First-principles data

- InAlAs₂(001) covered by V: r2SCAN meta-GGA interface energy 0.27 J m-2
- BeTe(110) covered by Ni₃Ge: r2SCAN meta-GGA interface energy 1.52 J m-2
- CdTe(110) covered by Er: r2SCAN meta-GGA interface energy -2.09 J m-2
- H-terminated diamond(110) covered by Mg: r2SCAN meta-GGA interface energy -0.16 J m-2